Computed values

r2SCAN+rVV10 predicts that lutetium nickel phosphide (LuNi2P2) in P-3m1 has an electronic DOS in a window of about ±0.2 eV centered on the Fermi energy of 0.740 states/eV per atom. HSE predicts that SrMgZnGa2 in I-4m2 (+1.5% biaxial strain in the (110) plane) has an average volume per atom of 22.9 Å3/atom. AM05 gives CsCl-type RhMn (lattice parameters set to RhGa values) (remark: without LO-TO splitting) a highest-frequency Γ mode without LO–TO splitting of 228 cm-1. r²SCAN gives RbCl2 in I4/mmm a calculated energy band gap of 2.76 eV.